Simulation summary

According to r2SCAN+rVV10 shifted to the HSE06 gap, Cl₉K₃Mg₂Pb (P3̄m1) has an onset of direct absorption at 1 per μm of 5.37 eV, a calculated onset above band gap of 0.20 eV, an onset of direct absorption at 10 per μm of 5.38 eV, a direct absorption at 589 nm of 0.00 per μm and an efficiency of an ideal solar cell 0.5 μm thick by direct absorption of 0.0 %.